First-principles data

With RPBE on r2SCAN geometries, we obtain for a neutral vacant silicon site (VSi) in WSi2 (I4/mmm, no. 139) (chemical potentials bounded by the elemental phases or spontaneous vacancy formation, competing compounds not considered) (remark: not checked against measurements; may not be converged with the cell's size) a defect formation energy (W-rich) of 1.35 eV and a defect formation energy (Si-rich) of 1.80 eV.
With ωB97X-D3(BJ), we obtain for the transition state of the gas-phase ligand exchange Ru(EtCp)(dmpd) + AlH3 → RuH(EtCp) + AlH2(dmpd) (singlet path, step 1 of 2; dmpd: 2,4-dimethylpentadienyl) a magnitude of the imaginary vibrational frequency of 420 1/cm, a bond length d_Ru–Al of the additional bond between the two reacting species of 2.97 Å, a MBO(Ru–Al) for the additional bond between reactants 1 and 2 of 0.22 and a Hirshfeld group charge Q of the atoms originating from the first reactant of 0.37 e.
With r2SCAN+rVV10, we obtain for SiH2(NHtBu)2 adsorbed on chlorinated monoclinic HfO2(-111), with 2.3 terminal Cl and 6.9 bridging Cl per nm² (0.76 intact molecules per nm²) a net QTAIM charge of the adsorbate of 0.02 e and an adsorbate-induced shift of the vacuum level of -0.03 eV.
Calculations on the reaction CH3N* → CH3* + N* on Cu(111) with optB88-vdW//rev-vdW-DF2 (remark: not checked against measurements) yield a reaction energy relative to isolated adsorbed species, without coadsorbate interactions of 1.47 eV.
Calculations on a C atom (in C4F4; bonded to F and C, and to O of the surface) of reacted hexafluorobutadiene (split into C4F4 (on O and Zr) and 2 × F (on Zr)) on bare monoclinic ZrO2(-111) (coverage 0.75 per nm²) with r2SCAN ΔSCF on r2SCAN+rVV10 geometries (remark: not checked against measurements; other products may be lower) yield a C 1s chemical shift in the initial-state approximation, referenced to carbon bonded to 2 F and one C in the free C4F6 molecule of 0.67 eV.
Calculations on the surface reaction SiH3N(CH3)2(a) → SiH2N(CH3)2(a) + H(a) on the Si termination of TiSi(210) (unit cell axes b < c < a) with harmonic transition-state theory on r2SCAN+rVV10//rev-vdW-DF2 (remark: the same calculation in rev-vdW-DF2 missed its lab check on barriers) yield a log10 of the rate constant of the forward reaction in s⁻¹ at 200 °C of 12.7, a log10 of the rate constant of the forward reaction in s⁻¹ at 300 °C of 12.8, a log10 of the rate constant of the forward reaction in s⁻¹ at 400 °C of 12.9, a log10(k_rev/s⁻¹) at 300 °C, per site at unit coverages of 10.1 and a log10 γ at 300 °C, γ = reaction probability per gas-surface collision of 0.0.
With B2GP-PLYP-D3(BJ)//ωB97X-D3(BJ), we obtain for gaseous CdI (name: cadmium monoiodide) (remark: not checked against measurements; probably a little low, as the bonds to iodine come out too short) a vertical EA of 2.06 eV and a vertical electron detachment energy of the anion of 2.64 eV.
Calculations on a perovskite cell of 8 BaTiO3 units with 4 of its titanium atoms replaced by tin (one quasi-random cell, stress-free, space group Cc, pseudocubic axes a ≤ b ≤ c, single domain at 0 K and fixed strain) with r2SCAN+rVV10 with PBEsol's Born charges and ε∞ (remark: this method missed its lab check) yield a smallest principal component of the static permittivity tensor of 26.1, a principal static dielectric constant ε_2 (ε_1 ≤ ε_2 ≤ ε_3) of 27.0 and a static relative permittivity ε_r (maximum principal value) of 29.6.